First-principles data

formula	space group	case	theory	remark	quadrupolar coupling constant χ of oxygen-17 [MHz]	∫(ρ↑ − ρ↓) dV over the atom's Voronoi cell [electrons]
alpha-Al2O3	R-3c	Be on Al's site, charge +2, spin 3/2, about C3 symmetry, nucleus: O with 4 Al at 1.87 to 2.03 Å, 2.47 Å from the atom with the most spin, mean of 3 alike	r²SCAN on HSE06 geometries	-	-1.18	0.160
monoclinic HfO2	P21/c	La–La defect pair (La_Hf–La_Hf), charge -1, spin 1/2, about C1 symmetry, nucleus: O with 2 Hf at 2.15 to 2.16 Å and 1 La at 2.54 Å, with the most spin	r²SCAN on HSE06 geometries	this charge is never the stable one	-12.6	0.727
baddeleyite (ZrO2)	-	Al–vacancy defect pair (Al_Zr–V_O), charge 0, spin 1/2, on the O site with 3 Zr at a mean 2.09 Å, about C1 symmetry, nucleus: O with 3 Zr at 2.05 to 2.15 Å, 4.55 Å from the atom with the most spin	r²SCAN on HSE06 geometries	-	1.79	0.048